Simulation summary

According to r2SCAN, the fcc Ir(111) / 7 atomic planes of Ta-terminated WC-type TaN(0001) / fcc Ir(111) junction (stacking sequence from the bottom, 16:13:16 surface-cell match, coherency strain at most 1.8%, relative azimuthal rotation of close-packed rows between neighbours 14° then 14°, twin relationship between the leads) (remark: an idealized interface) has an interfacial interlayer distance at the upper TaN/Ir interface of 2.28 Å, a minimum N–Ir separation across the TaN/upper Ir interface of 3.65 Å and a minimum Ta–Ir separation across the TaN/upper Ir interface of 2.51 Å.